Calculated properties

r2SCAN+rVV10 run on a-SiOₓ (x = 1.75, Si₄₀O₇₀ model), one H2 molecule, diffusion bottleneck of a single cell, in an Si10O9 ring, centered 2.15 Å from the closest atom of the guest-free glass, closest contact d(H–O) = 2.30 Å (remark: the glass is a bond-switching model) finished: hop length d over the migration barrier = 6.1 Å, Δr_max of the glass atoms (initial to final state of the jump) = 0.0 Å, single-hop migration barrier from the shallower site (coarser settings) = 0.47 eV, saddle-point energy of that single hop relative to its lower-energy endpoint (lower-precision settings) = 0.52 eV
r2SCAN+rVV10//PBE0-D3(BJ) run on gas-phase reaction NHNH → H2 + N2 (remark: not checked against measurements) finished: reaction enthalpy ΔrH at T = 298 K = -180.3 kJ mol⁻¹
harmonic transition-state theory on optB88-vdW//rev-vdW-DF2 run on reaction AlH(CH3)2* → Al(CH3)2* + H* on Al-terminated θ-CuAl2(001) precovered with 6.8 CH3 per nm², slab area 1.46 × 10⁻¹⁴ cm² per cell (remark: the same calculation in rev-vdW-DF2 missed its lab check on clean surfaces' barriers; the barrier may be too high, as the path starts above the reactants' lowest state; the surface itself rearranges; the layer rearranges into a higher form than its reference, and a lower one may exist) finished: log10 of the probability of reaction per impinging gas molecule at 300 °C, provided the layer does not block it = -4.6
ωB97M-V/SMD//B3LYP-D4 run on the aqueous cleavage of the Zr-O bond of Zr(OH)3-OZr(OH)3 (a cluster model of ZrO2) by H2O2 (keeping its O-O bond), 3 further explicit waters, etchant at 1 mol/L, a path on which the metal first binds the new group (remark: this method missed its lab check; the change with temperature is unreliable; the metal has fewer neighbors than in many solids, so may react far more easily than its film; the metal may hold too few waters; ωB97M-V's barriers on metals are below measured ones; forms with a further bridge, which can be much lower, were left out) finished: activation free energy at 80 °C (largest rise from the reactants or any earlier minimum) = 58.7 kJ mol⁻¹, decadic logarithm of the Eyring–Polanyi rate per bond in s⁻¹ at 80 °C with etchant at 1 mol dm⁻³ = 4.2
HSE06 on r2SCAN geometries run on low-density a-InGaZnO₄ model with ρ = 5.53 g·cm⁻³, O atom (bonded to 1 In, 1 Ga and 1 Zn; 2.73 Å from the defect) at an O vacancy (charge +2; the missing O was bonded to 2 In, 1 Ga and 1 Zn; nearest metals Ga at 2.0 Å, Zn at 2.0 Å, In at 2.2 Å, In at 2.7 Å and In at 2.8 Å) (remark: such values missed their lab check; a learned potential made the glass) finished: C_Q (e²qQ/h) of ¹⁷O = 5.54 MHz
rev-vdW-DF2 run on Ru(C₂H₄)Cl₃(a) → RuCl₃(a) + C₂H₄(a) on the ruthenium (0001) surface (remark: further bonds break past the saddle) finished: stretched Ru-C bond length in the TS geometry (bond breaking) = 2.83 Å, abs(ν_imag) at the TS, rigid slab = 131 cm-1, q_Bader(ads) at the TS = -1.19 e, zero-point energy contribution to the forward activation barrier = -0.04 eV
transition-state theory on r2SCAN+rVV10 run on hydrogenated amorphous silicon carbon nitride (SiCN:H) with 21 at.% H (model composition Si₄₆N₃₂C₂₆H₂₈), one Kr atom, one cell's bottleneck, 11 Si/5 C/6 N ring, center 1.73 Å from nearest pristine-glass atom, min. contact 2.34 Å (Kr–H) (remark: not checked against measurements; the glass is a bond-switching model; uncertain by an order of magnitude or more; a real film may be far more permeable) finished: log₁₀ gas permeability in mol·m/(m²·s·Pa), that cell, dilute limit, 25 °C = -33.6, log₁₀ gas permeability in mol·m/(m²·s·Pa), that cell, dilute limit, 200 °C = -26.4, log₁₀ gas permeability in mol·m/(m²·s·Pa), that cell, dilute limit, 400 °C = -22.7
r2SCAN+rVV10 run on wurtzite AlN with 8.33% Er on the cation sublattice, cell and ions relaxed to zero stress, one Al₄₄Er₄N₄₈ SQS cell, single ferroelectric domain (remark: this method missed its lab check) finished: piezoelectric coefficient d33 = 7.2 pm/V, piezoelectric coefficient d31 = -3.0 pm/V, piezoelectric coefficient d15 = -2.9 pm/V, effective d33,f of a film clamped by its substrate, along c = 5.12 pm/V